crystal	symmetry	method	remark	energy of mixing ΔE_mix (reference states: SnO2 and TiO2, both in space group P42/mnm) [meV per atom]
orthorhombic Ti3SnO8	Immm	MS-B86bl	doubtful: the cell and its end members may not have kept one structure	25.01